Formula; Space group; observed; Functional; Result
monoclinic Li1 Na1 S3 Th1; P2_1/m, #11; -; r2SCAN shifted to the HSE06 gap; "index of refraction at 37° to the a-axis for a wavelength of 589 nm 2.26; refractive index at 589 nm at 38° to the c axis 2.38; b-axis refractive index at 589 nm 2.40"
C3H7Br2NO2Pb; P21/c; -; r2SCAN shifted to the HSE06 gap with spin–orbit coupling; "n(589 nm, E ⊥ ab) 1.97; b-axis refractive index at 589 nm 2.01; refractive index for 589 nm light polarised parallel to the a-axis 2.32"
triclinic C9H9ClCuN5; P-1, #2; -; r2SCAN+rVV10 shifted to the HSE06 gap; "refractive index n at 40° from [010] (λ = 589 nm) 1.58; index of refraction at 24° to the a-axis for a wavelength of 589 nm 1.92; refractive index at 589 nm at 43° to the c axis 2.05"
rhombohedral Ga3 Li3 O8 Pd1; R-3m, #166; -; r2SCAN shifted to the HSE06 gap; "refractive index at 589 nm (E ⊥ c) 2.14; refractive index along the c axis at 589 nm 1.97"
monoclinic B21 H18 K1; C2, #5; -; r2SCAN shifted to the HSE06 gap; "index of refraction at 12° to the a-axis for a wavelength of 589 nm 1.86; b-axis refractive index at 589 nm 1.86; refractive index at 589 nm at 17° to the c axis 1.99"
monoclinic Ba2Ag5CmS6; C2/m, #12; -; r2SCAN shifted to the HSE06 gap; "b-axis refractive index at 589 nm 2.68; index of refraction at 28° to the a-axis for a wavelength of 589 nm 2.71; refractive index at 589 nm at 33° to the c axis 2.77"
Na2PuBr5; Cmcm; -; r2SCAN+rVV10 shifted to the HSE06 gap; "refractive index for 589 nm light polarised parallel to the a-axis 1.65; b-axis refractive index at 589 nm 1.67; refractive index along the c axis at 589 nm 1.69"
monoclinic Cl7 K1 Sn3; C2/m, #12; -; r2SCAN+rVV10 shifted to the HSE06 gap; "refractive index at 589 nm at 17° to the c axis 2.18; index of refraction at 35° to the a-axis for a wavelength of 589 nm 2.25; b-axis refractive index at 589 nm 2.37"
monoclinic Se2 Te1; P2_1, #4; -; r2SCAN+rVV10 shifted to the HSE06 gap; "refractive index at 589 nm at 3° to the c axis 3.70; b-axis refractive index at 589 nm 4.05; refractive index n for 589 nm light polarised nearly normal to the b–c plane 4.73"
PdSiTe3; C2/m; -; r2SCAN+rVV10 shifted to the HSE06 gap; "index of refraction at 17° to the a-axis for a wavelength of 589 nm 3.54; refractive index at 589 nm at 31° to the c axis 4.62; b-axis refractive index at 589 nm 5.86"
tetragonal MnCmO4; I4_1/amd, #141; -; r2SCAN+U shifted to the HSE06 gap; "refractive index at 589 nm (E ⊥ c) 2.33; refractive index along the c axis at 589 nm 2.48"
Ca2Al3O5(OH)3; Cmce; Ca2Al3O5(OH)3 (orthorhombic): refractive index 1.627 (at 589 nm, mean index); r2SCAN shifted to the HSE06 gap; "refractive index for 589 nm light polarised parallel to the a-axis 1.62; b-axis refractive index at 589 nm 1.63; refractive index along the c axis at 589 nm 1.63"
NaCoMnCl6; C2/c; -; r2SCAN+U shifted to the HSE06 gap; "index of refraction at 33° to the a-axis for a wavelength of 589 nm 1.73; refractive index at 589 nm at 35° to the c axis 2.10; b-axis refractive index at 589 nm 2.29"
La2(CN2)NCl; Cmmm; -; r2SCAN shifted to the HSE06 gap; "refractive index for 589 nm light polarised parallel to the a-axis 2.24; b-axis refractive index at 589 nm 2.30; refractive index along the c axis at 589 nm 2.18"
trigonal Cl6 Ge1 Hf1; P-31c, #163; -; r2SCAN+rVV10 shifted to the HSE06 gap; "refractive index at 589 nm (E ⊥ c) 2.14; refractive index along the c axis at 589 nm 1.98"
NaAg2HfF8; P2/m; -; r2SCAN+rVV10 shifted to the HSE06 gap; "b-axis refractive index at 589 nm 0.75; index of refraction at 15° to the a-axis for a wavelength of 589 nm 1.52; refractive index at 589 nm at 20° to the c axis 1.58"
triclinic C18H10Cl2O2; P-1, #2; -; r2SCAN+rVV10 shifted to the HSE06 gap; "index of refraction at 26° to the a-axis for a wavelength of 589 nm 1.81; refractive index at 589 nm at 35° to the c axis 1.90; refractive index n at 38° from [010] (λ = 589 nm) 2.21"
orthorhombic Ag1 Ga1 P2 S6; Pbca, #61; -; r2SCAN+rVV10 shifted to the HSE06 gap; "refractive index for 589 nm light polarised parallel to the a-axis 2.41; b-axis refractive index at 589 nm 2.58; refractive index along the c axis at 589 nm 2.45"
orthorhombic Ba1 La1 N1 O1; Pmc2_1, #26; -; r2SCAN shifted to the HSE06 gap; "refractive index for 589 nm light polarised parallel to the a-axis 2.41; b-axis refractive index at 589 nm 2.49; refractive index along the c axis at 589 nm 2.36"
BaY2Te4; Pnma; -; r2SCAN+rVV10 shifted to the HSE06 gap; "refractive index for 589 nm light polarised parallel to the a-axis 3.08; b-axis refractive index at 589 nm 3.21; refractive index along the c axis at 589 nm 3.16"
KMo2S4; P2; -; r2SCAN shifted to the HSE06 gap; "refractive index along the c axis at 589 nm 2.67; refractive index for 589 nm light polarised parallel to the a-axis 3.13; b-axis refractive index at 589 nm 3.38"
tetragonal Ag1 Cu1 In2 Te4; I-4, #82; -; r2SCAN+rVV10 shifted to the HSE06 gap; "refractive index at 589 nm (E ⊥ c) 3.87; refractive index along the c axis at 589 nm 3.77"
orthorhombic C6H4Cl2N2Ni; Pnma, #62; -; r2SCAN+rVV10 shifted to the HSE06 gap; "refractive index for 589 nm light polarised parallel to the a-axis 1.85; b-axis refractive index at 589 nm 1.66; refractive index along the c axis at 589 nm 2.01"
orthorhombic Cl3 K1 Pb1; Cmcm, #63; -; r2SCAN shifted to the HSE06 gap with spin–orbit coupling; "refractive index for 589 nm light polarised parallel to the a-axis 1.99; b-axis refractive index at 589 nm 1.96; refractive index along the c axis at 589 nm 2.00"
triclinic C10H8O2; P-1, #2; -; r2SCAN+rVV10 shifted to the HSE06 gap; "index of refraction at 31° to the a-axis for a wavelength of 589 nm 1.64; refractive index at 589 nm at 10° to the c axis 1.89; refractive index n at 32° from [010] (λ = 589 nm) 2.06"
triclinic Br1 Te3; P-1, #2; -; r2SCAN+rVV10 shifted to the HSE06 gap; "refractive index at 589 nm at 19° to the c axis 3.97; index of refraction at 29° to the a-axis for a wavelength of 589 nm 5.10; refractive index n at 44° from [010] (λ = 589 nm) 5.64"
CAs2O5; P1; -; r2SCAN+rVV10 shifted to the HSE06 gap; "index of refraction at 38° to the a-axis for a wavelength of 589 nm 1.76; refractive index n at 20° from [010] (λ = 589 nm) 1.86; refractive index at 589 nm at 54° to the c axis 1.93"
monoclinic Cl2 O2 Pb2 Sr1; C2/m, #12; -; r2SCAN+rVV10 shifted to the HSE06 gap; "index of refraction at 5° to the a-axis for a wavelength of 589 nm 2.02; index of refraction at 589 nm almost perpendicular to the ab-plane 2.08; b-axis refractive index at 589 nm 2.13"
CsRbTl2Cl8; I-4; -; r2SCAN+rVV10 shifted to the HSE06 gap; "refractive index at 589 nm (E ⊥ c) 1.79; refractive index along the c axis at 589 nm 1.78"
triclinic Ga1 In1 S2 Se2 Zn1; P1, #1; -; r2SCAN shifted to the HSE06 gap; "index of refraction at 33° to the a-axis for a wavelength of 589 nm 2.59; refractive index n at 54° from [010] (λ = 589 nm) 2.61; refractive index at 589 nm at 38° to the c axis 2.63"
FrBe4As3; P4/mmm; -; r2SCAN shifted to the HSE06 gap; "refractive index at 589 nm (E ⊥ c) 3.05; refractive index along the c axis at 589 nm 3.02"
orthorhombic Fe1 O5 Se2; Pbcn, #60; -; r2SCAN+U shifted to the HSE06 gap; "refractive index for 589 nm light polarised parallel to the a-axis 2.08; b-axis refractive index at 589 nm 2.12; refractive index along the c axis at 589 nm 2.00"